DFT results

crystal  space group  case  theory  magnetic moment [μ_B/atom]
triclinic copper metavanadate (CuV2O6)  P-1, no. 2  uniaxially strained by +1% along [001], zero transverse strain  HSE06  0.11